According to RPBE, Ru at the Cu(111)/β-Si₃N₄(0001) coincidence interface (A = 0.50 nm² per solute, coincidence lattice of 9:1 surface meshes, azimuthal rotation 0°, Si₃N₄ strained by -0.3% and -0.3%) (remark: the same calculation in r2SCAN missed its lab check; an idealized interface, with no sites tried inside the Si3N4; the conductor would break within itself first; the fracture surfaces are metastable; includes a transfer of charge that parted faces wouldn't have) has a Rice-Wang change in work of separation per solute atom, solute on the Si₃N₄ fracture surface (negative if embrittling) of 1.18 eV.
According to RPBE, W at the coincidence interface of Mo(110) with N-terminated wurtzite AlN(000-1) (one solute atom per 0.84 nm², matched at 6:5 surface cells, rotated by 19.5°, AlN strained by 1.4% and -0.6%) (remark: the same calculation in r2SCAN missed its lab check; an idealized interface, with no sites tried inside the AlN; includes a transfer of charge that parted faces wouldn't have) has a Rice-Wang change in work of separation per solute atom, solute on the AlN fracture surface (negative if embrittling) of -2.19 eV.
At the DFT-r2SCAN level, aluminum substituted for silicon at the (103)[010] symmetrical tilt grain boundary in C11b-structured WSi₂ (1.00 nm² per solute atom) (remark: not checked against measurements) shows a Rice-Wang change in work of separation per solute atom, solute at its most stable site on either fracture surface (negative if embrittling) of 0.46 eV, a work of separation with solute minus that without, per area (solute at the most stable site of either fracture surface) of 0.07 J m-2 and a solute segregation energy to the free surface of WSi₂, substitutional bulk reference, most favourable site on either fracture surface (negative favours segregation) of 0.03 eV.
At the RPBE level, Ta at the (112̄2)[11̄00] symmetric tilt grain boundary of hcp Ru (0.95 nm² per solute atom) (remark: only its sign in r2SCAN was checked against measurements) shows a Rice-Wang change in work of separation per solute atom, solute at its most stable site on either fracture surface (negative if embrittling) of -0.04 eV.
According to RPBE, Al at the coincidence interface of Ir(111) with β-Si3N4(0001) (one solute atom per 1.60 nm², matched at 25:3 surface cells, rotated by 30°, Si3N4 strained by 3.2% and 3.2%) (remark: the same calculation in r2SCAN missed its lab check; an idealized interface, with no sites tried inside the Si3N4) has a change in Griffith work of interfacial separation per solute atom (Rice-Wang, negative if embrittling), solute on the iridium fracture surface of 0.33 eV.
According to DFT-PBEsol, the Σ5 (310)[001] symmetric tilt coincidence-site-lattice boundary in CsCl-type NiAl with Ta occupying the Al site (0.78 nm² per solute atom) (remark: not checked against measurements) has a Rice-Wang change in work of separation per solute atom, solute at its most stable site on either fracture surface (negative if embrittling) of 0.19 eV.
According to DFT-PBEsol, fcc Rh Σ3(112)[11̄0] symmetrical tilt grain boundary with Mg solute (0.71 nm² per solute atom) (remark: only its sign in r2SCAN was checked against measurements) has a Δ(2γ_int) per solute atom in the Rice-Wang model, solute in the as-cleaved position (negative = embrittling) of -0.23 eV.
According to RPBE, interstitial O at the coincidence interface of Si-terminated CoSi2(111) with β-Si3N4(0001) (one solute atom per 0.49 nm², matched at 4:1 surface cells, rotated by 0°, Si3N4 strained by -1.2% and -1.2%) (remark: the same calculation in r2SCAN missed its lab check; an idealized interface, with no sites tried inside the Si3N4; the fracture surfaces are metastable) has a Rice-Wang change in work of separation per solute atom, solute on the CoSi₂ fracture surface (negative if embrittling) of 0.50 eV.
At the DFT-r2SCAN level, the Al_Ti substitutional defect at the (011) twin boundary in C54-type TiSi₂ (1.13 nm² of boundary area per solute atom, cell axes in order of increasing length a, b, c) (remark: not checked against measurements; the fracture surfaces are metastable) shows a Δ(2γ_int) per solute atom in the Rice-Wang model, solute in the as-cleaved position (negative = embrittling) of -1.95 eV, a ΔW_sep per unit area, no solute redistribution after cleavage of -0.28 J m-2 and a surface binding energy of the solute with respect to a substitutional site in bulk TiSi₂, solute left in place on cleavage, negative for binding of -2.47 eV.
At the DFT-PBEsol level, interstitial B at the tetragonal MoSi₂(110)/N-terminated TiN(111) interface (A = 0.71 nm² per solute, coincidence lattice of 4:9 surface meshes, azimuthal rotation 0.1°, TiN strained by 0.9% and 0.6%) (remark: the same calculation in r2SCAN missed its lab check; an idealized interface, with no sites tried inside the TiN; the fracture surfaces are metastable) shows a Rice-Wang change in work of separation per solute atom, solute on the MoSi₂ fracture surface (negative if embrittling) of 0.62 eV.
According to DFT-PBEsol, B at the coincidence interface of Ir(111) with Ti(0001) (one solute atom per 1.02 nm², matched at 16:13 surface cells, rotated by 13.9°, Ti strained by 2.7% and 2.7%) (remark: the same calculation in r2SCAN missed its lab check; an idealized interface, with no sites tried inside the Ti; the interface's composition is only metastable; the conductor would break within itself first) has a change in Griffith work of interfacial separation per solute atom (Rice-Wang, negative if embrittling), solute on the titanium fracture surface of 0.26 eV.
At the DFT-PBEsol level, Cl on the Co site at the Σ11 (113)[11̄0] symmetric tilt grain boundary in fluorite CoSi₂ (0.94 nm² per solute atom) (remark: not checked against measurements; the fracture surfaces are metastable) shows a Δ(2γ_int) per solute atom in the Rice-Wang model, solute in the as-cleaved position (negative = embrittling) of -3.38 eV.
At the DFT-PBEsol level, interstitial O at the RuAl(110)/Ta-terminated WC-type TaN(0001) interface (A = 1.51 nm² per solute, coincidence lattice of 6:10 surface meshes, azimuthal rotation 24.7°, TaN strained by 1.6% and -0.5%) (remark: the same calculation in r2SCAN missed its lab check; an idealized interface, with no sites tried inside the TaN; the conductor would break within itself first) shows a Rice-Wang change in work of separation per solute atom, solute on the TaN fracture surface (negative if embrittling) of -2.89 eV.
At the DFT-r2SCAN level, interstitial N at the coincidence interface of Si-terminated CoSi2(111) with N-terminated WC-type TaN(0001) (A = 0.86 nm² per solute, coincidence lattice of 7:12 surface meshes, azimuthal rotation 10.9°, TaN strained by -2.2% and -2.2%) (remark: this method missed its lab check; an idealized interface, with no sites tried inside the TaN; a lower structure may exist; the clean interface may be only metastable; the conductor would break within itself first; the fracture surfaces are metastable) shows a Rice-Wang change in work of separation per solute atom, solute on the TaN fracture surface (negative if embrittling) of 1.23 eV and a change in ideal work of separation per unit area on solute segregation, solute remaining on the TaN surface of 0.23 J m-2.
According to RPBE, Ru at the coincidence interface of Cu(111) with Ta-terminated WC-type TaN(0001) (one solute atom per 0.66 nm², matched at 4:3 surface cells, rotated by 30°, TaN strained by -0.6% and -0.6%) (remark: the same calculation in r2SCAN missed its lab check; an idealized interface, with no sites tried inside the TaN; the conductor would break within itself first) has a Rice-Wang change in work of separation per solute atom, solute on the TaN fracture surface (negative if embrittling) of -0.51 eV.
At the RPBE level, Al located at the Σ5 (001) twist grain boundary of bcc Mo (0.99 nm² per solute atom) (remark: only its sign in r2SCAN was checked against measurements) shows a Δ(2γ_int) per solute atom in the Rice-Wang model, solute in the as-cleaved position (negative = embrittling) of -0.71 eV.